First-principles data

r²SCAN run on Cl on the Sc sublattice at the Σ5 (310)[001] symmetric tilt GB of Cu3Au-type Al3Sc, substituting on the most compressed Sc site, one solute atom per 1.06 nm² (remark: not checked against measurements) finished: segregation energy E_seg (zero: solute substituting in bulk Al3Sc, negative: bound) = -0.23 eV